{"formula": "Zn5TeSe4", "sg": "R3m", "case": "hole carriers", "xc": "HSE06 + spin-orbit coupling", "thermopower at 600 K for a doping level of 1e+18 cm⁻³ [μV/K]": 456, "thermopower at 600 K for a doping level of 1e+19 cm⁻³ [μV/K]": 259, "thermopower at 600 K for a doping level of 1e+20 cm⁻³ [μV/K]": 78}
{"formula": "SnP2O6F2", "sg": "P-3", "xc": "r2SCAN and r2SCAN+rVV10", "largest ωLO among the polar modes [cm-1]": 1248}
{"formula": "YFe4Al8", "sg": "I4/mmm", "xc": "DFT-r2SCAN", "phonon cut-off frequency ν_max [cm-1]": 409, "average phonon frequency ⟨ω⟩ [cm-1]": 248, "TD derived from the average phonon frequency [K]": 476, "width of the widest forbidden frequency range between phonon bands [cm-1]": 0, "zero-point vibrational energy (ZPVE) [meV/atom]": 46.2, "mass-specific isochoric heat capacity at 298 K [J/(g K)]": 0.541}
{"formula": "HfVSi2O7", "sg": "C2", "xc": "r2SCAN+U and HSE06", "remark": "signs depend on the cell's orientation", "d34 [pC/N]": 1.4, "d36 [pC/N]": -0.7}
{"formula": "Ba4SrAu2O8", "sg": "I4/mmm", "case": "CB electrons", "xc": "r2SCAN + spin-orbit coupling", "thermopower at 600 K for a doping level of 1e+18 cm⁻³ [μV/K]": -579, "thermopower at 600 K for a doping level of 1e+19 cm⁻³ [μV/K]": -382, "thermopower at 600 K for a doping level of 1e+20 cm⁻³ [μV/K]": -196, "thermopower at 600 K for a doping level of 1e+21 cm⁻³ [μV/K]": -70}
{"formula": "Ca2Pb", "sg": "Pnma", "xc": "DFT-r2SCAN", "position of the strongest infrared absorption band [cm-1]": 117, "infrared intensity IIR of the strongest IR-active phonon [km/mol]": 229, "infrared intensity sum [km/mol]": 697, "largest ωLO among the polar modes [cm-1]": 190}
{"formula": "PtS", "sg": "P4_2/mmc", "case": "at 600 K", "xc": "DFT-r2SCAN", "median mean free path Λ of thermal energy carriers [nm]": 79, "median group velocity vg of the heat carriers [km/s]": 2.5, "median heat-carrier lifetime [ps]": 30}
{"formula": "Cu2CdIn2Se5", "sg": "Cm", "case": "hole carriers", "xc": "r2SCAN + spin-orbit coupling", "remark": "The undoped crystal's own electrons and holes change the coefficient by 10 μV/K or more up to 10¹⁹ per cm³ at 300 K, up to 10²⁰ at 600 K and up to 10²⁰ at 900 K, and the second set's often at heavier doping and lower temperature too. Those values, of which some even have their sign reversed, hang on the gap, and on giving electrons and holes the same relaxation time. r2SCAN can close a real gap. HSE06 gives these bands a gap of 0.58 eV", "max. power factor/τ (Seebeck magnitude ≥ 100 μV/K, T = 600 K) [×10¹⁰ W/(m K² s)]": 11}